First-principles data

1. PtAl2 (Fm-3m), Hf on Pt's site: r2SCAN meta-GGA Hf Bader charge 0.54 e, magnetic moment on the Hf atom 0 μ_B, V_rel 10.1 Å^3, closest Hf-Al contact 2.79 angstrom, closest Hf-Pt contact 3.43 angstrom
2. MgO, point defect B_Mg, total magnetization (μB): 0 for q = +1, 1 for q = 0: HSE06 hybrid DFT (remark: such barriers missed their lab check, and real ones can be far lower) classical barrier to hole trapping by the defect in charge state 0, from configuration-coordinate curves 2.37 eV
3. interstitial H near the pseudomorphic In0.5Ga0.5P/GaAs(001) interface, d = 0.4 Å from interface 1 into GaAs, 1 P bond(s) for q = +1, 1 Ga bond(s) for q = -1: HSE06 hybrid DFT (remark: one site in one model; its depth differs with its charge; this method missed its lab check) effective correlation energy U_eff at charge state 0 -0.69 eV
4. V_Si near the interface of a pseudomorphic Ge film on Si(001), 0.7 Å into the Si from interface 1, at a site bonded to 2 Ge + 2 Si, Fermi level at the VBM of Ge, against Si: HSE06 hybrid DFT (remark: one site in one model; a nearby site is lower; a lower state of another sort isn't counted; not checked against measurements) defect formation energy E_f for q = 0 3.34 eV, defect formation energy E_f for q = -1 3.19 eV, defect formation energy E_f for q = -2 3.36 eV
5. clean rutile SnO2(110), surface Sn atom (bonded to 5 O, and to N of the adsorbate; 1.3 Å below the adsorbate-free surface's top heavy atom) beside reacted HfCp(NMe2)3 (split into C9H17HfN2 (on O) and C2H6N (on Sn)), adsorbed at a surface density of 0.78 × 10¹⁴ per cm²: r2SCAN ΔSCF on r2SCAN+rVV10 geometries (remark: its lab check passed, but had no case like this; its calibration, in a metal, may not carry over; other products may be lower) EB(Sn 3d5/2) (adsorbate-free surface E_vac = 0, calibrated to one experimental line) 492.75 eV
6. Rh(111) (clean surface), C atom (bonded to 3 H and C) of intact adsorbed HNEtMe, adsorbed at a surface density of 1.01 × 10¹⁴ per cm²: PBEsol ΔSCF on r2SCAN+rVV10 geometries (remark: not checked against measurements) core-level C 1s binding-energy shift (relative to C bonded to 3 H and C in gaseous HNEtMe, after adding the adsorbate-free surface's work function) -0.83 eV
7. Co(0001) (clean surface), O atom (bonded to S) of intact adsorbed MeSO3H, adsorbed at a surface density of 1.19 × 10¹⁴ per cm²: r2SCAN+rVV10 (remark: at best metastable, as a reacted form is lower) d_O-S 1.42 angstrom, height above the topmost non-hydrogen atom of the adsorbate-free surface 4.6 angstrom
8. Si-Si bond oxidation of SiH(OSiH3)(SiH3)-SiH3 (cluster model of silicon's native oxide) by H2O2 with HCl in aqueous solution, 3 additional explicit waters, 1 M preassociated etchant, alternative (not the lowest) path, multistep oxidation: LC-ωPBE-D3(BJ)/SMD//B3LYP-D4 (remark: this method missed its lab check) overall free-energy barrier ΔG‡ (25 °C, largest climb from the reactants or any earlier minimum) 147.8 kJ/mol
9. AlN, point defect Zr_Al, q = 0, S = 1/2, approximate Cs symmetry: r2SCAN on HSE06 geometries summed spin population Σρ(Al) 0.17 electrons, summed spin population Σρ(N) 0.23 electrons, summed spin population Σρ(Zr) 0.60 electrons
10. bixbyite In2O3 (Ia-3), Ga on In's site next to interstitial F, charge 0, spin 1/2, on the In site with 6 O at a mean 2.18 Å, about C1 symmetry, nucleus: In with 6 O at 2.13 to 2.24 Å, 3.47 Å from the atom with the most spin: DD-PBE0 on HSE06 geometries indium-115 quadrupole coupling constant eQV_zz/h -112 MHz, Voronoi atomic spin population ρ -0.002 electrons
11. GaSb, point defect Ag_Ga: DD-RSH-CAM (remark: a further charge may be stable) highest stable charge state 0.00 e, lower end of the stable charge-state range -2 e
12. dissociation of adsorbed IrH(PF3)4 into adsorbed Ir(PF3)4 and H on the Al/Ir-terminated IrAl(110) surface: harmonic transition-state theory on rev-vdW-DF2 (remark: this method missed its lab check on barriers; the barrier may be far too high, as the top wasn't joined to the reactant; no saddle, as the path falls straight to the products; further bonds break past the saddle) log10 of the forward rate coefficient in s⁻¹ at 200 °C 5.9, log10 of the forward rate coefficient in s⁻¹ at 300 °C 7.1, log10 of the forward rate coefficient in s⁻¹ at 400 °C 8.0, log10 of the reverse reaction rate per site in s⁻¹ at unit coverages and 300 °C -2.9, log10 of the reaction probability per gas-surface collision at 300 °C -6.0
13. monoclinic HfO2 (P21/c, #14), point defect Lu_Hf, charge 0, spin 1/2, about C1 symmetry, nucleus: Hf with 7 O at 2.04 to 2.20 Å, 2.11 Å from the atom with the most spin: HSE06 hybrid DFT (remark: a lower, rearranged state exists) Voronoi atomic spin population ρ -0.015 electrons, site-projected net spin of s character (PAW sphere) -0.001 electrons, net p-electron spin within the atom's projector augmented-wave sphere -0.001 electrons, atomic d spin population ρd (PAW sphere) -0.016 electrons
14. HfSiO4 (I41/amd), N on O's site next to Si on Hf's site, charge -2, spin 1/2, about C1 symmetry, nucleus: N with 2 Si at 1.65 to 1.68 Å and 1 Hf at 2.15 Å, part of the defect, 1.68 Å from the atom with the most spin: DD-PBE0 on HSE06 geometries isotropic ¹⁴N hfcc 23.9 MHz, ¹⁴N anisotropic hyperfine constant b (A∥ = a + 2b) 3.54 MHz, Voronoi atomic spin population ρ 0.064 electrons
15. a 2-atom Nb cluster on TiN(111), with a full layer of F in the places of the next N, lowest form found, including any reaction with the surface: r2SCAN+rVV10 (remark: this method missed its lab check; it reacts with the surface, and a lower structure may well be missing; an idealized termination) average adatom–adatom binding energy per atom of the cluster, isolated-adatom reference (positive = attractive) 1.26 eV, formation energy per atom relative to the bulk metal 2.90 eV, per-atom atomisation energy of the adsorbed cluster into gas-phase atoms, leaving the clean slab 3.86 eV
16. Mo on the Al site at the Σ3 (112)[1-10] symmetric tilt GB in L1_2 Al3Sc, 0.61 solutes per nm² of boundary: r2SCAN meta-GGA smallest distance between an molybdenum atom and any aluminum atom 2.61 angstrom, smallest distance between an molybdenum atom and any scandium atom 3.03 angstrom, net atomic charge of the Mo solute from Bader analysis -1.73 e, solute-induced expansion normal to the boundary (relative to the clean boundary) 0.02 angstrom
17. adsorbed Si2H6 → adsorbed SiH3SiH2 + adsorbed H on Co/Si-terminated CoSi(100) bearing 3.2 Me-amd ligands per nm², 1.56 nm² cell, Me-amd: N,N'-dimethylacetamidinate: harmonic transition-state theory on RPBE//rev-vdW-DF2 (remark: the layer rearranges into a lower form than its reference; the layer has a lower arrangement that the search missed) log10 of the reverse reaction rate per site in s⁻¹ at unit coverages and 300 °C 7.6
18. β-phase Si3N4 (0001) surface with areal densities of 6.0 NH2/nm² and 6.0 NH/nm², band of the symmetric Si-N stretch of NH bonded to two Si (mixed with the rock of SiH3 bonded to N; skeletal bend at SiH3 bonded to N; one mode per cell) at the reacting site after the step N-H* + SiH3(NiPr2) → N-SiH3* + HNiPr2, supercell cross-section 1.5 nm²: r2SCAN+rVV10 (remark: such values missed their lab check in r2SCAN+rVV10; the product may have lower forms) harmonic frequency ω 805 cm⁻¹
19. bare wurtzite ZnO(10-10), recoil ejection of Zn from the surface, kick 25° from the outward normal at a random open azimuth to the Zn atom, which has 3 Zn-O bonds to the surface and lies 0.34 Å below the highest atom, 1.34 nm² cell at 0 K, one trajectory after a recoil of 9.671 eV: r2SCAN molecular dynamics height of the Zn atom above its initial position at 141.49 fs 3.53 angstrom, height of the Zn atom above its initial position at 180.09 fs 4.01 angstrom
20. amorphous In-Zn oxide (In:Zn = 1:5), O atom (neighbours Zn at 1.89 Å (which has 3 O), Zn at 1.98 Å (4 O), Zn at 2.13 Å (4 O), Zn at 2.15 Å (4 O); 1.61 Å from the defect) at an O vacancy (charge +2; the missing O was bonded to 4 Zn; nearest metals Zn at 1.9 Å, Zn at 1.9 Å, Zn at 2.1 Å, Zn at 2.3 Å and Zn at 3.4 Å): LAK ΔSCF on r2SCAN geometries (remark: not checked against measurements; a learned potential made the glass; includes a lasting rearrangement of the glass; without the cell's charged background, about 0.2 eV higher per unit of positive charge) O 1s BE shift vs. mean O BE of the defect-free film 0.68 eV
21. bare a-InGaZnO4, C atom (in C6H18N3Ti; bonded to 3 H and N; one of 6 alike) of reacted Ti(NMe2)4 (split into C6H18N3Ti (on O and Zn) and C2H6N (on Ga)), adsorbed at a surface density of 0.86 × 10¹⁴ per cm²: r2SCAN ΔSCF on r2SCAN+rVV10 geometries (remark: not checked against measurements; one small patch, and a learned potential made the glass; other products may be lower) C 1s BE shift, ref. C bonded to 3 H and N in gaseous Ti(NMe2)4, averaged over 8 such atoms 1.00 eV, initial-state part of the C 1s shift (relative to C bonded to 3 H and N in gaseous Ti(NMe2)4, a mean over 8 such atoms) 2.02 eV, final-state (screening) part of the C 1s shift (relative to C bonded to 3 H and N in gaseous Ti(NMe2)4, a mean over 8 such atoms) -1.02 eV
22. amorphous In-Ga-Zn oxide (In:Ga:Zn = 1:2:1), O atom (bonded to 1 In and 2 Ga; 3.76 Å from the defect) at interstitial H (charge +1; as a hydroxyl; nearest metals Ga at 2.5 Å, In at 2.7 Å, In at 3.0 Å, Zn at 3.0 Å and Ga at 3.1 Å): HSE06 on r2SCAN geometries (remark: such values missed their lab check; a learned potential made the glass) ¹⁷O quadrupole coupling C_Q (eQV_zz/h) 5.49 MHz
23. gaseous MnCp(CO)(CNMe), name: carbonyl(cyclopentadienyl)(methyl isocyanide)manganese: ωB97M-V without VV10//ωB97X-D3(BJ) (remark: not checked against measurements; a ground state's spin is unsure) static isotropic electronic polarizability α_iso 20.6 Å^3
24. hydroxylated (0001) surface of α-Al2O3 at a bridging OH coverage of 15.3 nm⁻², band of the bend of OH bonded to two Al (mixed with the symmetric Mo-O stretch of O bonded to two Al and Mo; the 3rd highest in wavenumber of 3 such; 2 modes per cell) at the reacting site after the step O-H* + (O)2MoF4* → (O)3MoF3* + HF (earlier: MoF6 binds at O-H and loses F as HF, then the grafted group loses F as HF to another O-H), supercell cross-section 1.4 nm²: r2SCAN+rVV10 (remark: such values missed their lab check in r2SCAN+rVV10; the product may have lower forms) intensity-weighted mean harmonic frequency 831 cm⁻¹